First-principles data

Q: What does r²SCAN+rVV10 give for Al3SbSe4 [P21/m]?
A: The V/N is 26.1 Å³ per atom.

Task: estimate the r²SCAN+rVV10 result for CsInSe2 [I4/mcm].
Answer: relative mass loss Δm/m0 for the first Se removal step 9.7 %

Task: estimate the r²SCAN+rVV10 result for wurtzite magnesium selenide.
Answer: ρ 3.30 g/cm3, E_hull (compound itself excluded from the hull) 14 meV atom⁻¹ and cohesive energy (E_coh) 3.71 eV atom⁻¹
Experiment gives MgSe (cubic) a density of 4.2 g/cm³. Experiment gives MgSe (phase not stated) a cohesive energy of 662 kJ/mol (heats of formation).

Task: estimate the HSE06 result for rhombohedral V2CAs2 [R-3m, No. 166].
Answer: calculated band gap Eg 0.00 eV

Task: estimate the r²SCAN result for tetragonal CuPtRhFe [P4mm, No. 99].
Answer: shear modulus 62 GPa and Young's modulus (Y) 171 GPa

Q: What does PBE give for monoclinic MgCs2GeS4 [C2, No. 5]?
A: The formation energy per atom is -1.10 eV atom⁻¹.

Task: estimate the r²SCAN result for monoclinic CdLi4O3 [Cm, No. 8].
Answer: formation energy per atom -1.74 eV atom⁻¹

Task: estimate the r²SCAN+U result for hexagonal ordered Ba0.5Ca0.5MnO3 [P-62c, No. 190].
Answer: net magnetization 0.00 μB/atom

Task: estimate the PBE result for tetragonal InGdSr2S4 [I4/mmm, No. 139].
Answer: ρ 4.45 g/cm3, E_hull (compound itself excluded from the hull) 76 meV atom⁻¹, cohesive energy (E_coh) 4.42 eV atom⁻¹ and DOS(EF) 0.44 per eV per atom

Q: What does r²SCAN give for tetragonal Fe3MnTa4 [P4/mmm, No. 123]?
A: The ρ is 13.76 g/cm3, the E_hull (compound itself excluded from the hull) is 47 meV atom⁻¹, the cohesive energy (E_coh) is 6.19 eV atom⁻¹ and the DOS(EF) is 0.63 per eV per atom.

Q: What does HSE06 give for orthorhombic PbBaAg2Se4 [I222, No. 23]?
A: The calculated direct gap Eg^dir is 0.16 eV.

Task: estimate the r²SCAN+rVV10 result for orthorhombic chromium oxybromide [Pmmn, No. 59].
Answer: ρ 4.73 g/cm3, E_hull (compound itself excluded from the hull) 63 meV atom⁻¹ and cohesive energy (E_coh) 4.49 eV atom⁻¹

Q: What does r²SCAN+rVV10 give for RbNaCu2O4 [P21/m]?
A: The net magnetization is 0.00 μB/atom.

Task: estimate the r²SCAN result for rhombohedral yttrium scandate [R-3, No. 148].
Answer: net magnetization 0.00 μB/atom

Task: estimate the r²SCAN result for Mn3SiC [R-3m].
Answer: formation energy per atom -0.09 eV atom⁻¹

Task: estimate the r²SCAN result for orthorhombic rubidium tin bromide [Pnma, No. 62].
Answer: ε_elec from r2SCAN 4.99

Q: What does PBE give for cubic Co6CrScC [F-43m, No. 216]?
A: The site magnetic moment (max.) is 2.28 μ_B, the net magnetization is 0.11 T and the magnitude of the spin polarization at the Fermi level is 92 %.

Task: estimate the r²SCAN+rVV10 result for orthorhombic VAgK2S4 [Fddd, No. 70].
Answer: donor d-state share of the VB top or acceptor d-state share of the CB bottom (whichever is smaller) 15 %

Q: What does r²SCAN give for LiMgIrSn [F-43m]?
A: The formation energy per atom is -0.49 eV atom⁻¹.

Task: estimate the r²SCAN result for rhombohedral MoCa2SrO6 [R3, No. 146].
Answer: V/N 13.7 Å³ per atom

Task: estimate the r²SCAN result for CeHfO4 [P-4m2].
Answer: V/N 12.2 Å³ per atom

Task: estimate the r²SCAN result for La2NBr3 [Ibam].
Answer: net magnetization 0.00 μB/atom

Task: estimate the r²SCAN result for rhombohedral Ti2ThH6 [R-3m, No. 166].
Answer: net magnetization 0.00 μB/atom

Q: What does r²SCAN give for t-zirconia?
A: The net magnetization is 0.00 μB/atom.

Task: estimate the r²SCAN result for monoclinic SnAgF8 [C2/m, No. 12].
Answer: formation energy per atom -1.73 eV atom⁻¹

Task: estimate the r²SCAN result for tetragonal IrEuAs [I41md, No. 109].
Answer: net magnetization 0.00 μB/atom

Q: What does r²SCAN+U give for cubic sodium nickel fluoride [Pm-3m, No. 221]?
A: The site magnetic moment (max.) is 1.72 μ_B, the net magnetization is 0.00 T and the energy gain of the FM state over the most stable alternative spin configuration is -84 meV per magnetic atom.
In experiments on NaNiF3 (orthorhombic, Pnma), the ordered moment is 2 μB (for Ni, 4.2 K). In experiments on NaNiF3 (phase not stated), the saturation moment per atom is 0.0118 μB (in a saturating field, 77 K, weak ferromagnetic moment of canted antiferromagnet).

Task: estimate the r²SCAN linear response, mean field result for monoclinic FeKSe2 [C2/c, No. 15] (transition: Néel).
Answer: linear-response MFA antiferromagnetic transition temperature T_N 1786 K

Task: estimate the r²SCAN+rVV10 result for CdMn4Se5 [I-4].
Answer: site magnetic moment (max.) 4.23 μ_B, net magnetization 0.00 T and energy gain of the FM state over the most stable alternative spin configuration -114.3 meV per magnetic atom

Task: estimate the PBE result for orthorhombic MnSr4O5 [Pmmm, No. 47].
Answer: calculated band gap Eg 0.00 eV

Task: estimate the r²SCAN result for tetragonal RhEuAsH [P4/nmm, No. 129].
Answer: site magnetic moment (max.) 6.54 μ_B, net magnetization 0.00 T, magnitude of the spin polarization at the Fermi level 0.0 % and energy gain of the FM state over the most stable alternative spin configuration -18 meV per magnetic atom

Q: What does r²SCAN+rVV10 give for orthorhombic SnSrSe2 [Pmm2, No. 25]?
A: The formation energy per atom is -1.41 eV atom⁻¹.